Computed values

[transition-state theory on HSE06-D3(BJ)//r2SCAN+rVV10 with a ωB97M-V cluster correction] Si(111) with a monolayer of H (one on each outermost Si atom), etch step (*Si)GeH2(OH) + HCl(g) → *SiH + GeH2Cl(OH)(g) (HCl breaking the last Ge-Si back bond), A_cell = 1.15 nm² (remark: r2SCAN+rVV10 missed its lab check on barriers): log10 of the rate of crossing the barrier in s⁻¹ (from the gas at 1 Torr, per free site, 25 °C) = -23.3, log10 of the rate of crossing the barrier in s⁻¹ (from the gas at 1 Torr, per free site, 250 °C) = -12.2, log10 of the rate of crossing the barrier in s⁻¹ (from the gas at 1 Torr, per free site, 600 °C) = -6.2, log10 of the rate constant of crossing the barrier in s⁻¹ (from the adsorbed state, 25 °C) = -19.4, log10 of the rate constant of crossing the barrier in s⁻¹ (from the adsorbed state, 250 °C) = -5.8, log10 of the rate constant of crossing the barrier in s⁻¹ (from the adsorbed state, 600 °C) = 1.4
[transition-state theory on HSE06-D3(BJ)//r2SCAN+rVV10] hydroxylated (101) surface of α-cristobalite SiO2, 4.9 OH nm⁻², all single silanols, reaction O-SiH(NMe2)2* + H2O2 → O-Si(NMe2)2(OH)* + H2O (oxidant's insertion; following O-H* + SiH(NMe2)3 → O-SiH(NMe2)2* + HNMe2; the grafted Si is bonded to one O of the surface), in-plane supercell area 1.63 nm² (remark: not checked against measurements): log10 of the rate of crossing the barrier in s⁻¹ (from the gas at 1 Torr, per free site, 100 °C) = -5.7, log10 of the rate of crossing the barrier in s⁻¹ (from the gas at 1 Torr, per free site, 200 °C) = -4.2, log10 of the rate of crossing the barrier in s⁻¹ (from the gas at 1 Torr, per free site, 300 °C) = -3.1, log10 of the rate of crossing the barrier in s⁻¹ (from the gas at 1 Torr, per free site, 400 °C) = -2.3, log10 of the rate constant of crossing the barrier in s⁻¹ (from the adsorbed state, 100 °C) = -2.6, log10 of the rate constant of crossing the barrier in s⁻¹ (from the adsorbed state, 200 °C) = 0.7